Calculated properties

| Crystal | Space group | Case | Method | Substitution energy [eV] |
|---|---|---|---|---|
| NaAu3TiTe4 | P-43m | Se substituting for Te, 1 in 16 | r2SCAN | -0.4 |